Simulation summary

compound & system & method & remark & result \\
\hline
x = 1.5 composition of a-SiOₓ modeled by Si44O66 & one HF molecule, at the minimum-energy site of one simulation cell, centre 2.42 Å from the closest atom of the guest-free glass, closest contact H···O = 1.48 Å & r2SCAN+rVV10 & not checked against measurements; the glass is a bond-switching model & energy of solution from the gas phase (negative if energetically favourable) -0.63 eV; ΔZPE of dissolution 0.07 eV \\
solid Ti(iPr-amd)(C5Me5)(Et) & molecular crystal, space group P21/c, 8 formula units per primitive cell & rev-vdW-DF2 & - & density 1.150 g/cm3; length of the crystallographic unique axis 16.809 Å \\
cubic Y2O3 & iron-for-yttrium substitution, 6-coordinate Y site, mean Y–O bond length 2.28 Å, spin-only moments 4 μB (charge -1) and 3 μB (charge -2), charge -1 in a higher-lying local minimum & HISS + one-dimensional multiphonon theory with HSE06 coupling & a real capture probably passes through an excited state; such values missed their lab check badly, and real capture can be far faster & σ_n (direct multiphonon, 300 K, q = -1) 3.6e-20 cm² \\
amorphous indium gallium zinc oxide with an atomic ratio of In:Ga:Zn = 3:1:1 & H atom (neighbours In at 1.92 Å (which has 5 O), In at 2.01 Å (5 O); nearest O at 2.64 and 2.66 Å) at an O vacancy holding one H (charge +1; as H on metal; the missing O was bonded to 3 In and 1 Zn; nearest metals In at 2.1 Å, In at 2.2 Å, Zn at 2.6 Å, In at 2.7 Å and Zn at 2.9 Å) & r²SCAN & such values missed their lab check, which had only other elements; a learned potential made the glass; the sign means little, as η is near 1 & NQCC C_Q for ²H 0.029 MHz; asymmetry parameter of the nuclear quadrupole interaction 0.91 \\